Calculated properties

We ran r2SCAN meta-GGA on the V$_\text{Ti}^{0}$ defect in cubic titanium nitride (TiN) in Fm-3m (chemical-potential range limited by precipitation of the pure elements or by vacancies forming spontaneously, without other compounds as competing phases) (remark: not checked against measurements) and found that its formation energy under Ti-rich conditions is 2.22 eV and its formation energy under N-rich conditions is 0.00 eV.
We ran transition-state theory on r2SCAN+rVV10 on bis(cyclopentadienyl)ruthenium adsorbed on a full inhibitor layer of 3-hexyne (bound by hexyne → C6H9* + ½ H2; 3.2 per nm²), less one molecule per cell, on bare Ru(0001) (1.57 nm² cell) (remark: not checked against measurements; with estimated vibrations) and found that its Arrhenius activation energy of molecular desorption at 250 °C is 0.48 eV, its log₁₀ of the Arrhenius prefactor for desorption of the intact molecule, in s⁻¹, at 250 °C is 16.3, its 150 °C rate constant for desorption as the intact molecule, as log10(k/s⁻¹) is 10.6, its 250 °C rate constant for desorption as the intact molecule, as log10(k/s⁻¹) is 11.7 and its 350 °C rate constant for desorption as the intact molecule, as log10(k/s⁻¹) is 12.4.
We ran r2SCAN meta-GGA on a V$_\text{Si}$-Zn$_\text{Si}$ pair in diamond cubic silicon (μ$_{tot}$(q = 0) = 0 μB, μ$_{tot}$(q = -1) = 1 μB) (remark: it has rearranged away from the named sites; the carrier changes its orbital on the way; from an extrapolated curve; such barriers missed their lab check, and real ones can be far lower) and found that its electron capture barrier E$_{b}$ (classical, CCD, initial charge state q = 0) is 0.74 eV.
When an O atom (bonded to 1 In and 2 Ga; 2.92 Å from the defect) at an O vacancy holding one H (charge +1; as H on metal; the missing O was bonded to 2 In and 1 Ga; nearest metals Ga at 1.9 Å, In at 2.3 Å, In at 2.6 Å, Zn at 2.8 Å and In at 3.1 Å) in amorphous InGaZnO4 (cooled at 270 K/ps) is calculated with LAK on r2SCAN geometries (remark: such values missed their lab check; a learned potential made the glass), the ¹⁷O quadrupole coupling constant (C_Q) is 4.30 MHz.
We ran ωB97M-V//ωB97X-D3(BJ) on gaseous InCl(NEtMe) (name: chloro(ethylmethylamido)indium) and found that its E(anion, optimized) − E(anion, neutral geometry) is -1.08 eV.
When the gas-phase reaction ZnHCl → ZnCl + H is calculated with CCSD(T)//PBE0-D3(BJ), the enthalpy of bond dissociation at 298 K is 342.8 kJ/mol.
We ran optB88-vdW//rev-vdW-DF2 on CH$_{2}$CNH on the Si-terminated (111) surface of NiSi$_{2}$ (remark: the same calculation in rev-vdW-DF2 missed its lab check on binding energies) and found that its harmonic ΔG$_{ads}$ at 200 °C, 10 Pa is -0.54 eV, its harmonic ΔG$_{ads}$ at 300 °C, 10 Pa is -0.25 eV and its harmonic ΔG$_{ads}$ at 400 °C, 10 Pa is 0.04 eV.
We ran r2SCAN meta-GGA on an O atom (bonded to 2 Ga and 1 Zn; 2.91 Å from the defect) at an O vacancy holding two H (charge 0; as two H on metals; the missing O was bonded to 2 In and 1 Ga; nearest metals In at 1.8 Å, Ga at 1.8 Å, In at 2.3 Å, Ga at 3.1 Å and Ga at 3.2 Å) in amorphous indium gallium zinc oxide with an atomic ratio of In:Ga:Zn = 1:3:2 (remark: such values missed their lab check; a learned potential made the glass) and found that its ¹⁷O quadrupole coupling constant (C_Q) is -4.14 MHz and its asymmetry parameter of the nuclear quadrupole interaction is 0.53.